First-principles data

| crystal | space group | case | theory | remark | electronic density of states near the Fermi level (within about 0.2 eV) [states/eV per atom] |
|---|---|---|---|---|---|
| Ca₈Rh | Fm3̄m, No. 225 | (1 1 1)-oriented surface, 19.1 Å film | DFT (PBEsol) | doubtful | 0.939 |